Calculated properties

Ba4Mn3O10 (space group Cmce), 300 K
functional: r2SCAN+U
median mean free path (MFP) of heat-conducting phonons: 26 nm
median speed of heat-carrying phonons: 2.6 km s⁻¹
median relaxation time τ of the heat carriers: 8.8 ps

AsP5 (space group Cm), 300 K
functional: r2SCAN+rVV10
median mean free path (MFP) of heat-conducting phonons: 74 nm
median speed of heat-carrying phonons: 2.8 km s⁻¹
median relaxation time τ of the heat carriers: 24 ps

MgCdSi2P4 (space group I-4), 300 K
functional: DFT (r2SCAN)
median mean free path (MFP) of heat-conducting phonons: 270 nm
median speed of heat-carrying phonons: 3.1 km s⁻¹
median relaxation time τ of the heat carriers: 76 ps

clinopyroxene NaGe2VO6, 600 K
functional: r2SCAN+U
median mean free path (MFP) of heat-conducting phonons: 8.8 nm
median speed of heat-carrying phonons: 3.3 km s⁻¹
median relaxation time τ of the heat carriers: 2.5 ps